DFT results

vdW-DF-cx+U gives Ca2MnSbO6 (space group No. 12) (shear strain of +3.6% between the [001] and [010] directions) (remark: not the ground state) a largest on-site spin moment of 3.823 μB.
hybrid DFT (HSE06) predicts that Pd3Sb (space group No. 221) (lattice parameters set to Ni3Sb values) has a theoretical bandgap energy of 0.00 eV.
DFT (LDA) gives ZrAgIn (space group P-62m) a theoretical bandgap energy of 0.00 eV.
DFT (r2SCAN) gives CrRh12Zn3 (space group P4/mmm) (remark: doubtful: it includes the strain energy of another functional's geometry) a formation energy per atom of -0.13 eV atom⁻¹.
DFT (PBEsol) predicts that BiInSb2Te6 (space group No. 5) (ordering with C2 symmetry, 58% of pairs unlike) has an average DOS within approximately ±0.4 eV of the Fermi level of 0.455 states/eV per atom and a total energy with respect to the Imm2 configuration with 67% unlike-atom pairs of 0.430 meV per atom.
DFT (PBEsol) gives Sc2SbS (space group No. 166) a min. optical phonon freq. at Γ (imag. as negative) of 165.8 cm-1.
DFT (PBEsol) gives Cu2CdSiSe2Te2 (space group No. 5) (uniaxially strained by -3% along [001], zero transverse strain) a mh* (harmonic average over directions) of 0.160 m_e, a ΔE vs. the undeformed cell of 6.137 meV per atom and a stress along the uniaxial loading direction (positive for tension) of -2.612 GPa.
OFR2 gives ReFe4Co4Ni (space group No. 99) a net spin moment of 1.81 μB/atom.
DFT (r2SCAN) predicts that Ti4Co8Sn3Si (space group No. 166) has an average DOS within approximately ±0.4 eV of the Fermi level of 0.231 states/eV per atom and a largest on-site spin moment of 1.235 μB.
DFT (r2SCAN) gives NiRh7Pd2 (space group C2) (+1.6% biaxial strain in the (001) plane, other dimensions held) a net spin moment of 0.35 μB/atom.
MS1 gives Nb3WTi2C6 (space group No. 164) an average DOS within approximately ±0.4 eV of the Fermi level of 0.336 states/eV per atom.
DFT (r2SCAN) predicts that HfTi3C3Si (space group No. 160) has a formation energy per atom of -0.94 eV atom⁻¹.
DFT (r2SCAN) gives SrLaRu2Pb2 (space group P4mm) (remark: doubtful: the average over energy may be far from the value at the Fermi level itself, and can even change the other way) an average DOS within approximately ±0.2 eV of the Fermi level of 0.734 states/eV per atom.
DFT (r2SCAN) predicts that La2AuCdSi2 (space group No. 187) has a formation energy per atom of -0.75 eV atom⁻¹.
PET-OMAD-S (machine-learned potential) gives Mo6Ni7 (space group R-3m) (+1% uniaxial strain along [1-100]) a ΔE vs. the undeformed cell of 0.964 meV per atom and a stress along the uniaxial loading direction (positive for tension) of 2.548 GPa.
DFT (r2SCAN) predicts that Cr2Ni2AgAu3 (space group No. 69) has an average DOS within approximately ±0.2 eV of the Fermi level of 0.688 states/eV per atom, a spin polarization near the Fermi level of 50.81 %, a Voigt–Reuss–Hill shear modulus of 45.74 GPa, a Young's modulus (Voigt–Reuss–Hill average) of 124.1 GPa, a largest on-site spin moment of 3.736 μB and a ν_VRH of 0.357.
SevenNet-0 (machine-learned potential) predicts that Ca4PbO5 (space group No. 79) has a formation energy per atom of -2.55 eV atom⁻¹.
DFT (r2SCAN) gives Sn5Pb3Si2 (space group No. 44) (lattice parameters set to Sn5Ge3Si2 values) an average DOS within approximately ±0.2 eV of the Fermi level of 0.054 states/eV per atom.
hybrid DFT (HSE06) predicts that CoAsO4 (space group Pnc2) has a theoretical bandgap energy of 3.31 eV.
r2SCAN+rVV10 gives Pb5GeO8 (space group No. 2) (lattice parameters set to SnPb5O8 values) a ⟨dNN⟩ of 2.050 Å and an average distance from the Ge site to its 6 nearest neighbors of 1.936 Å.
hybrid DFT (HSE06) predicts that Mn4PdPtNi4 (space group P4/m) (remark: doubtful: it relaxed to a cell whose proportions differ from the given one's by over 8%) has an average DOS within approximately ±0.2 eV of the Fermi level of 0.411 states/eV per atom, a spin polarization near the Fermi level of -33.09 % and a largest on-site spin moment of 4.147 μB.
DFT (r2SCAN) gives NbTaIr6 (space group No. 187) a formation energy per atom of -0.71 eV atom⁻¹.
PET-OMat-S (machine-learned potential) predicts that Fe5Zn4Si (space group P4/mmm) (remark: without LO-TO splitting) has a highest optical phonon frequency at Γ of 318 cm-1.
DFT (r2SCAN) gives Ta7Ni (space group No. 229) an atomic volume of 17.1 Å^3/atom.
DFT (PBEsol) gives Zr4InBi (space group No. 65) ((100) in-plane biaxial strain of +3%) an atomic volume of 23.1 Å^3/atom.
DFT (PBEsol) gives α-NbO2 (space group I41/a) (+1% biaxial strain in the (001) plane) a min. optical phonon freq. at Γ (imag. as negative) of 70.22 cm-1.
hybrid DFT (HSE06) predicts that VZrS2Se2 (space group No. 164) (at a pressure of 3 GPa) has a theoretical bandgap energy of 0.00 eV.
EAM (force field) predicts that W2CoPt4Cu (space group P4/mmm) has a second-order elastic constant C44 of 85.65 GPa, a ν_VRH of 0.391, a speed of sound (longitudinal, polycrystalline) of 4.101 km/s, a polycrystalline shear wave velocity of 1.737 km/s and an elastic-constant Debye temperature TD of 239.2 K.
SevenNet-0 (machine-learned potential) gives CaBeSbH (space group No. 156) a formation energy per atom of -0.57 eV atom⁻¹.
DFT (PBEsol) gives CdBH5 (space group C2/c) (on the lattice of ZnBH5) an electron effective mass of 0.58 m_e.
EAM (force field) gives Fe3Ni2 (space group P4/mmm) (-0.8% uniaxial strain along [100]) a ΔE vs. the undeformed cell of 0.364 meV per atom and a stress along the uniaxial loading direction (positive for tension) of -1.379 GPa.
GW (G0W0 from HSE06) gives Ca2TeSe (space group No. 123) a theoretical bandgap energy of 1.48 eV.